With r2SCAN, we obtain for Ru diffusing along the (11$\bar{2}$4) grain boundary with symmetric tilt about [1$\bar{1}$00] in hexagonal close-packed Ru (remark: this method missed its lab check) a Ru vacancy migration energy along [1$\bar{1}$00] of 1.63 eV, a Ru vacancy migration energy along [22$\bar{4}$$\bar{3}$] of 1.34 eV, an E$_{m}$ of the Ru self-interstitial along [1$\bar{1}$00] of 1.98 eV and an E$_{m}$ of the Ru self-interstitial along [22$\bar{4}$$\bar{3}$] of 1.37 eV.